Computed values

An O atom (bonded to 1 Ga and 2 Zn; 2.68 Å from the defect) at an O vacancy holding one H (charge -1; as H on metal; the missing O was bonded to 1 Ga and 2 Zn; nearest metals Zn at 1.9 Å, Ga at 2.0 Å, Zn at 2.1 Å, Ga at 2.6 Å and Zn at 2.9 Å) in a-InGaZnO<sub>4</sub> was studied in LAK on r2SCAN geometries (remark: such values missed their lab check; a learned potential made the glass; metals trap two of the electrons, and in HSE06 such forms are almost never as stable as charge +1; includes a lasting rearrangement of the glass), where its NQCC C_Q for ¹⁷O equals 4.65 MHz.